Calculated properties

When Ti6MoCu [Cmmm] is calculated with r²SCAN, the theoretical electronic band gap is 0.00 eV.